DFT results

MnNbC2 in P63/mmc, (10-10) surface, 4.9 Å film | DFT (PBEsol) (remark: doubtful) | surface energy: 2.24 J/m2
Ir2ZnSi2 in P-3m1, neutral Ir vacancy, 30-atom cell | DFT (PBE) | average nearest-neighbor outward relaxation at the defect site: -0.170 Å | largest displacement of a host atom: 0.657 Å
(10-10)-oriented rhombohedral Mo3CP2 surface in R32, #155, 4.7 Å slab | DFT (PBEsol) | avg. NN distance rNN: 2.191 Å | vertical distance between the film's topmost and bottommost nuclei: 3.831 Å | shortest interatomic distance: 1.969 Å
(10-10)-oriented rhombohedral NbVC2 surface in R-3m, #166, 5.3 Å slab | DFT (PBEsol) (remark: doubtful: it includes the strain energy of another functional's geometry) | surface energy: 3.58 J/m2